Computed values

optB88-vdW predicts that ordered Sn$_{0.4}$Si$_{0.6}$ (I$\bar{4}$m2) (remark: doubtful: it includes the strain energy of another functional's geometry) has an enthalpy of formation of 0.17 eV/atom.

HSE06 hybrid DFT gives ordered Mg$_{0.75}$Hg$_{0.25}$Se (P$\bar{4}$3m) an enthalpy of formation of -1.14 eV/atom.

DFT (PBEsol) gives BaInSb (Pnma) an enthalpy of formation of -0.74 eV/atom.

r2SCAN+rVV10 predicts that SrCo$_{2}$GeN (Cmcm) has an enthalpy of formation of -0.42 eV/atom.